Computed values

Formula; Space group; Theory; Result
rhombohedral KCmSe₂; R-3m, no. 166; r2SCAN+rVV10; abs(m_s) on Cm (SOC) 6.60 μB
monoclinic Tl₂CdUS₄; P2/m, no. 10; r2SCAN+rVV10; "absolute local spin moment on U including SOC 1.78 μB; total spin magnetization with SOC 1.90 μB per formula unit"
orthorhombic Rb₂CrI₂Cl₂; Cmce, no. 64; r2SCAN+U+rVV10; "absolute local spin moment on Cr including SOC 3.50 μB; total spin magnetization with SOC 4.00 μB per formula unit"
tetragonal RuPt₈; I4/mmm, no. 139; DFT-r2SCAN; "absolute local spin moment on Ru including SOC 1.88 μB; absolute local spin moment on Pt including SOC 0.29 μB; total spin magnetization with SOC 4.10 μB per formula unit"
orthorhombic Tl₂PbCu(NO₂)₆; Fmmm, no. 69; DFT-r2SCAN; "absolute local spin moment on Cu including SOC 0.54 μB; total spin magnetization with SOC 1.00 μB per formula unit"
tetragonal Hf₂MnSi₂; P4/mbm, no. 127; DFT-r2SCAN; "absolute local spin moment on Mn including SOC 3.17 μB; total spin magnetization with SOC 2.60 μB per formula unit"
Ce3Pd6Sb5; Pmmn; DFT-r2SCAN; absolute local spin moment on Ce including SOC 0.96 μB
orthorhombic KCeUS₄; Imma, no. 74; r2SCAN+rVV10; "absolute local spin moment on Ce including SOC 0.93 μB; absolute local spin moment on U including SOC 1.81 μB; total spin magnetization with SOC 1.91 μB per formula unit"
monoclinic FeICl₅; C2/c, no. 15; r2SCAN+U+rVV10; "absolute local spin moment on Fe including SOC 3.85 μB; absolute local spin moment on I including SOC 0.30 μB; total spin magnetization with SOC 4.03 μB per formula unit"
monoclinic SnWF₅; C2/c, no. 15; r2SCAN+U; absolute local spin moment on W including SOC 1.49 μB
cubic CoPtBe₂; Fm-3m, no. 225; DFT-r2SCAN; absolute local spin moment on Co including SOC 0.99 μB
trigonal FeRhSbO₆; P-31c, no. 163; r2SCAN+U; "absolute local spin moment on Fe including SOC 4.05 μB; absolute local spin moment on Rh including SOC 0.44 μB; total spin magnetization with SOC 0.98 μB per formula unit"
Fr2NaCmCl6; Fm-3m; r2SCAN+rVV10; "abs(m_s) on Cm (SOC) 6.48 μB; total spin magnetization with SOC 6.83 μB per formula unit"
tetragonal HfTi₂CuN; P4/mmm, no. 123; DFT-r2SCAN; absolute local spin moment on Ti including SOC 0.18 μB
HfV2Se6; C2/m; r2SCAN+rVV10; "absolute local spin moment on V including SOC 1.29 μB; total spin magnetization with SOC 2.31 μB per formula unit"
Ti3CrPt12; P4/mmm; DFT-r2SCAN; "absolute local spin moment on Cr including SOC 3.40 μB; total spin magnetization with SOC 3.55 μB per formula unit"
monoclinic PbVOBr₄; C2, no. 5; r2SCAN+U+rVV10; absolute local spin moment on V including SOC 0.74 μB
monoclinic Tl₃Bi₂TiTe₆; C2/m, no. 12; r2SCAN+rVV10; "absolute local spin moment on Ti including SOC 0.92 μB; total spin magnetization with SOC 0.93 μB per formula unit"
rhombohedral Na₆NpO₆; R-3, no. 148; r2SCAN+U; "absolute local spin moment on Np including SOC 1.01 μB; total spin magnetization with SOC 0.95 μB per formula unit"
triclinic RaSr₃Co₄O₁₂; P1, no. 1; r2SCAN+U; absolute local spin moment on Co including SOC 0.92 μB
tetragonal LaBi₂O₄Se; P4/mmm, no. 123; DFT-r2SCAN; "absolute local spin moment on Se including SOC 0.73 μB; total spin magnetization with SOC 0.98 μB per formula unit"
tetragonal BaSc₂Sb₂; I4/mmm, no. 139; r2SCAN+rVV10; "absolute local spin moment on Sc including SOC 0.50 μB; total spin magnetization with SOC 1.75 μB per formula unit"
trigonal LiCrSnF₆; P312, no. 149; r2SCAN+U; "absolute local spin moment on Cr including SOC 2.41 μB; total spin magnetization with SOC 3.00 μB per formula unit"
Cs2US2F2; C2/m; r2SCAN+rVV10; absolute local spin moment on U including SOC 1.51 μB